Computed values

According to HSE06, ramsdellite TiO2 (space group Pnma) (-2.4% uniaxial strain along [001]) has a largest Ti–ligand distance in the first coordination shell of 2.057 Å and an avg. transverse strain ε<sub>T</sub> of 0.613 %.
According to HSE06+D3, Hf<sub>2</sub>TiS<sub>4</sub>Se<sub>2</sub> (space group Cm) ((001) in-plane biaxial strain of +1%) has a largest Ti–ligand distance in the first coordination shell of 2.538 Å and an ε<sub>⊥</sub> (normal to the (001) plane) of -0.391 %.
According to r²SCAN+D3(BJ), C5H5Cl3Ti (space group P21/m) (at 1.5 GPa) has a largest Ti–ligand distance in the first coordination shell of 2.341 Å and a volumetric strain of -9.348 %.
At the GGA-PBEsol level, chromium titanium hafnium nitride (CrTi<sub>2</sub>HfN<sub>4</sub>) (space group Cmmm) (uniaxial strain ∥ [010]: +0.5%) shows a largest Ti–ligand distance in the first coordination shell of 2.131 Å and an avg. transverse strain ε<sub>T</sub> of -0.082 %.
At the r²SCAN+D3(BJ) level, tantalum titanium selenide (TaTi<sub>2</sub>Se<sub>6</sub>) (space group C2/m) ((001) in-plane biaxial strain of -1.2%) shows a largest Ti–ligand distance in the first coordination shell of 2.587 Å and an ε<sub>⊥</sub> (normal to the (001) plane) of 1.223 %.
According to HSE06, strontium calcium titanium oxide (SrCaTi<sub>4</sub>O<sub>10</sub>) (space group P1) has a largest Ti–ligand distance in the first coordination shell of 2.060 Å.
According to r²SCAN, WTi2IrO8 (space group Cmm2) has a largest Ti–ligand distance in the first coordination shell of 2.056 Å.
At the r²SCAN level, the Ta-Ti-Ir compound TaTiIr<sub>10</sub> (space group Pmmm) shows a largest Ti–ligand distance in the first coordination shell of 2.752 Å.
At the r²SCAN level, the Ti-W-Al compound TiW<sub>2</sub>Al<sub>6</sub> (space group C222) (at a pressure of 3 GPa) shows a largest Ti–ligand distance in the first coordination shell of 2.820 Å and a volumetric strain of -1.973 %.
According to r²SCAN, B19 TiPd (space group Pmma) (+0.5% uniaxial strain along [001]) has a largest Ti–ligand distance in the first coordination shell of 3.028 Å and an avg. transverse strain ε<sub>T</sub> of -0.155 %.
At the r²SCAN level, the Ti-Ni compound TiNi<sub>3</sub> (space group Pmmn) (at a pressure of 15 GPa) shows a largest Ti–ligand distance in the first coordination shell of 2.528 Å and a volumetric strain of -6.094 %.
According to GGA-PBEsol, TaTiCo6 (space group Pmm2) (+2% biaxial strain in the (001) plane) has a largest Ti–ligand distance in the first coordination shell of 2.589 Å and an ε<sub>⊥</sub> (normal to the (001) plane) of -1.928 %.
According to r²SCAN, titanium palladium gallium antimonide (Ti<sub>2</sub>Pd<sub>2</sub>GaSb) (space group Ama2) (at a pressure of 10 GPa) has a largest Ti–ligand distance in the first coordination shell of 3.036 Å and a volumetric strain of -6.208 %.
According to r²SCAN+D3(BJ), TiOCl (space group Pmmn) has a largest Ti–ligand distance in the first coordination shell of 2.071 Å.
At the r²SCAN level, TiZr2C2 (space group Immm) shows a largest Ti–ligand distance in the first coordination shell of 2.215 Å.
At the r²SCAN level, titanium molybdenum silicide (Ti<sub>3</sub>MoSi<sub>4</sub>) (space group Pmmm) ((001) in-plane biaxial strain of +3%) shows a largest Ti–ligand distance in the first coordination shell of 2.903 Å and an ε<sub>⊥</sub> (normal to the (001) plane) of -2.666 %.